Simulation summary

NpCl3 (space group P63/m)
functional: PBEsol+U
calculated VBM–CBM gap: 3.11 eV

pre-perovskite lead(II) titanate, under an applied pressure of 5 GPa
functional: HSE06
calculated VBM–CBM gap: 3.28 eV

trigonal SnVW2Se8 (space group #156), keeping the W2VSnS8 lattice
functional: r²SCAN+rVV10
calculated VBM–CBM gap: 0.00 eV

VPt2S6 (space group R-3), no spin
functional: LDA
calculated VBM–CBM gap: 0.00 eV

hexagonal Ni5Ti (space group #194)
functional: TM
calculated VBM–CBM gap: 0.00 eV

Au3Ag (space group I4/mmm)
functional: vdW-DF
calculated VBM–CBM gap: 0.00 eV

monoclinic GeGaF5 (space group #15), keeping the SnGaF5 lattice
functional: HSE06
calculated VBM–CBM gap: 5.43 eV

tetragonal SnCa6SiO2 (space group #123), biaxial ε∥ = -1.2%, (110) plane
functional: HSE06
calculated VBM–CBM gap: 0.31 eV

CuAuInAlTe4 (space group I-4)
functional: HISS
calculated VBM–CBM gap: 1.18 eV

monoclinic Ag2SrSe2 (space group #15)
functional: HSE06
calculated VBM–CBM gap: 1.57 eV

orthorhombic Ca2Mg2CsAs3 (space group #47)
functional: HSE06
calculated VBM–CBM gap: 1.30 eV

orthorhombic FeV (space group #74)
functional: BLYP
calculated VBM–CBM gap: 0.00 eV